Simulation summary

Within ωB97M-V//r²SCAN+rVV10, the reaction aniline → NHPh* + H* (by N-H scission) on OH-terminated hexagonal La₂O₃(0001) at a coverage of 10.0 OH nm⁻² (simulation cell cross-section 1.20 nm²) (remark: not checked against measurements; the product is barely a minimum; the slab has a lower form; the surface has many forms, and lower ones may exist) is found to have a reaction energy with the products still adsorbed, referenced to the separated reactants of -0.64 eV.

Within r²SCAN+rVV10//rev-vdW-DF2, *Zn(C₂H₅)F → *Zn(C₂H₅) + *F over W(110) (remark: this method puts whole depositions too far uphill; an adsorbate has partly split) is found to have a ΔE of reaction with adsorbates at infinite separation of -0.20 eV.

the reaction Rh(MeCp)(chd)* + O* → Rh(cyclo[C(CH2)CHCHCHCH])(chd)* + OH* on Rh(211) (chd: 1,3-cyclohexadiene) was studied in RPBE//rev-vdW-DF2 (remark: this method puts whole depositions too far uphill; a bond is so stretched that an adsorbate may be little more than its pieces), where its ΔE of reaction with adsorbates at infinite separation equals -1.67 eV.

the reaction Al(N(CH3)2)(CH3)2* → Al(N(CH3)2)(CH3)* + CH3* on Mo(321) was studied in r²SCAN+rVV10//rev-vdW-DF2 (remark: this method puts whole depositions too far uphill), where its ΔE of reaction with adsorbates at infinite separation equals -0.67 eV.

SiCH₃ + H → CH₄ + Si (all species adsorbed on Si-terminated PtSi(011), cell axes b < a < c) was studied in rev-vdW-DF2 (remark: not checked against measurements), where its ΔE of reaction with adsorbates at infinite separation equals 0.75 eV.

the reaction AlH(MeCp)* → Al(MeCp)* + H* on Al/Sc-terminated Al3Sc(111) was studied in RPBE//rev-vdW-DF2 (remark: this method puts whole depositions too far uphill), where its ΔE of reaction with adsorbates at infinite separation equals -0.25 eV.

the reaction Ta((CH3)3CN)* → Ta* + (CH3)3CN* on N-terminated ε-TaN(10-11) was studied in r²SCAN+rVV10//rev-vdW-DF2 (remark: this method puts whole depositions too far uphill), where its ΔE of reaction with adsorbates at infinite separation equals 0.33 eV.

Within ωB97M-V//r²SCAN+rVV10, the reaction SnCl4 → SnCl3* + Cl* on dried amorphous SiO2, with strained, exposed Si and 1.4 free OH per nm² (1.45 nm² cell) (remark: not checked against measurements; one patch of a glass that a learned potential made; the slab has a lower form) is found to have a reaction energy with the products still adsorbed, referenced to the separated reactants of -1.32 eV.

CO₂ dissociation to CO + O on Ru(0001) with 9.8 preadsorbed CO per nm² (cell cross-section 1.02 nm^2) was studied in r²SCAN+rVV10//rev-vdW-DF2 (remark: not checked against measurements), where its ΔE of reaction with adsorbates at infinite separation equals -0.60 eV.

the bond-breaking step that turns adsorbed AlH(CH₃)F into adsorbed Al(CH₃)F plus hydrogen adatom on Al/Rh-terminated RhAl(110) was studied in r²SCAN+rVV10//rev-vdW-DF2 (remark: this method puts whole depositions too far uphill), where its ΔE of reaction with adsorbates at infinite separation equals 0.07 eV.

the elementary step CCHCHCHCCHC* + * → CCHCHCHC* + CHC* on Ir(111) was studied in r²SCAN+rVV10//rev-vdW-DF2 (remark: not checked against measurements), where its ΔE of reaction with adsorbates at infinite separation equals 0.31 eV.

The reaction Ta-O + H2 → Ta-H + H-O of one molecule with one Ta-O bond in non-crystalline Ta₂O₅ (attack on Ta bonded to 6 O, cleaving one typical 1.95 Å bond to O that bridges 2 Ta at 145°) was studied in PBE0-D3(BJ) on r²SCAN+rVV10 geometries (remark: the same calculation in r2SCAN+rVV10 missed its lab check on reaction energies; a learned potential made the glass; other bonds change too; the search is unsure in glasses with a metal; reducing the cations instead may be far more favourable; the attacked bond doesn't fully break), where its Δ_rE relative to the infinitely separated molecule and glass, negative if exoergic equals 1.23 eV.

The reaction Zr-O + HCl → Zr-Cl + H-O of one molecule with one Zr-O bond in amorphous ZrO2 (at one 2 Å bond picked for a low transition state, with the attacked Zr bonded to 6 O, and the leaving O to 2 Zr at an angle of 146° to the bond) was studied in PBE0-D3(BJ) on r²SCAN+rVV10 geometries (remark: the same calculation in r2SCAN+rVV10 missed its lab check on reaction energies; a learned potential made the glass; other bonds change too; the search is unsure in glasses with a metal; the molecule falls apart with next to no barrier; the attacked bond doesn't fully break), where its Δ_rE relative to the infinitely separated molecule and glass, negative if exoergic equals -0.56 eV.

The reaction C2H3O2* + H* → AcOH at a full inhibitor layer of acetic acid (bound by AcOH + NH2* → C2H3O2* + NH3; 4.3 per nm²) on amorphous Si₃N₄ with 4.3×10¹⁴ cm⁻² NH₂ and 4.3×10¹⁴ cm⁻² NH (simulation cell cross-section 1.16 nm²) was studied in optB88-vdW//r²SCAN+rVV10 (remark: r2SCAN+rVV10 missed its lab check on layers' densities and losses; its edge-sharing tetrahedra may be unusually reactive; one patch of a glass that a learned potential made; the slab has a lower form), where its reaction energy to the adsorbed products equals 1.94 eV, its ΔE_rxn to the separated products equals 4.05 eV and its E_des of the gaseous product equals 2.12 eV.

the TiI₄* + SiI₃* → TiI₃* + SiI₄* step on the (111) surface of C54-phase TiSi₂ with Si termination was studied in r²SCAN+rVV10//rev-vdW-DF2 (remark: this method puts whole depositions too far uphill), where its ΔE of reaction with adsorbates at infinite separation equals 0.48 eV.

Within rev-vdW-DF2, the decomposition step of surface-bound cyclic CH₂CH₂CH₂CH₂CH₂CH₂ to cyclic CH₂CH₂CH₂CH₂CH₂CH plus adsorbed H on Ni(111) (remark: not checked against measurements) is found to have a ΔE of reaction with adsorbates at infinite separation of 0.25 eV.

Within ωB97M-V//r²SCAN+rVV10, the reaction O-H* + HfI4 → O-HfI3* + HI at a full inhibitor layer of aniline (bound by aniline + OH* → C6H6N* + H2O; 4.2 per nm²) on OH-terminated amorphous HfO₂ (6.7 OH nm⁻²) (simulation cell cross-section 1.19 nm²) (remark: not checked against measurements; one patch of a glass that a learned potential made; other bonds change too) is found to have a reaction energy with the products still adsorbed, referenced to the separated reactants of 0.71 eV and an overall reaction energy, separated reactants to separated products of -0.58 eV.

the reaction CuO(iPr-amd)* → Cu(iPr-amd)* + O* on Cu(111) (iPr-amd: N,N'-diisopropylacetamidinate) was studied in rev-vdW-DF2 (remark: this method puts whole depositions too far uphill), where its ΔE of reaction with adsorbates at infinite separation equals 0.48 eV.

H elimination from adsorbed cyclo[CH(SiH₂)CHCHCHCH] to adsorbed cyclo[CH(SiH)CHCHCHCH] plus adsorbed H on the Si-terminated NbSi₂(10-12) surface was studied in rev-vdW-DF2 (remark: not checked against measurements), where its ΔE of reaction with adsorbates at infinite separation equals 0.01 eV.

loss of one Cl atom from adsorbed CH₃Cl to the surface, forming CH₃* and Cl*, on Si-terminated WSi₂(112) in the tetragonal phase was studied in rev-vdW-DF2 (remark: not checked against measurements), where its ΔE of reaction with adsorbates at infinite separation equals -2.46 eV.

the bond-breaking step that turns adsorbed AlCl₃ into adsorbed AlCl₂ plus chlorine adatom on Al/Ir-terminated IrAl(110) was studied in RPBE//rev-vdW-DF2 (remark: this method puts whole depositions too far uphill), where its ΔE of reaction with adsorbates at infinite separation equals -0.01 eV.

Within optB88-vdW//rev-vdW-DF2, *CH₃CH(CH₃)NH → *CH₃CH(CH₃)N + *H on CoSi₂(111) (Si-terminated) (remark: not checked against measurements) is found to have a ΔE of reaction with adsorbates at infinite separation of 0.76 eV.

The reaction H(g) + H* → H2(g) (abstraction by a radical) at a surface Si atom on H-terminated Si(110) (periodic surface cell, 1.25 nm²) was studied in RPBE//r²SCAN+rVV10 (remark: not checked against measurements), where its reaction energy ΔE, separated reactants → separated products equals -1.25 eV, its energy of reaction from isolated reactants to adsorbed products, before any product desorbs equals -1.24 eV and its desorption energy of the gas-phase product equals 0.00 eV.

Within PBE0-D3(BJ) on r²SCAN+rVV10 geometries, the reaction Si-Si + H2O → Si-OH + H-Si of one molecule with one Si-Si bond in a-Si:H supercell of composition H₁₂Si₁₀₈ (hydrogen atomic fraction 10%) (one typical bond, r = 2.34 Å, CN = 4 for the attacked Si and 4 for the leaving Si, all neighbors Si, leaving-atom angles to the bond 106°/106°/109°) (remark: the same calculation in r2SCAN+rVV10 missed its lab check on reaction energies; a learned potential made the glass; other bonds change too; some cells of the glass have a lower form) is found to have a Δ_rE relative to the infinitely separated molecule and glass, negative if exoergic of 1.52 eV.